Computed values

| formula | case | method | remark | nickel 2p3/2 core-electron binding energy shift (ΔCEBE) from the same level in the substrate [eV] |
|---|---|---|---|---|
| bare NiSi(010), in the setting Pnma, whose b is the shortest axis | surface Ni atom (bonded to 6 Si, and to Ti of the adsorbate; 1.2 Å below the adsorbate-free surface's top heavy atom; one of 2 alike) beside reacted TiCl4 (split into Cl3Ti (on Ni and Si) and Cl (on Si)), coverage 0.89 per nm² | PBEsol ΔSCF on r²SCAN+rVV10 geometries | its lab check passed, but had no case like this; the thin slab distorts; the surface is metastable, as it has a lower form; other products may be lower | -0.48 |